First-principles data

HSE06 run on a Si dangling bond (backed by two Si and one O) near the interface of HfSiO4 on Si(001), 0.6 Å into the Si from interface 2, the lower (001) face of Si against HfSiO4, total charge 0, reaction: Si-Cl + H2O → Si-OH + HCl (remark: one path at one site in one model; more than one step, with one saddle converged; not checked against measurements) finished: energy of the transition state relative to the neutral passivated site alone and H2O in the gas = 0.91 eV
r²SCAN run on dangling bond of Si3≡Si• type near the Si(001)/HfO₂ interface, 0.7 Å into the Si from interface 2, the lower (001) face of Si against HfO2, total charge 0, reaction: Si-F + H2O → Si-OH + HF (remark: one path at one site in one model; an end point may not be fully relaxed; more than one step, with one saddle converged; not checked against measurements) finished: energy of the transition state relative to the neutral passivated site alone and H2O in the gas = 0.04 eV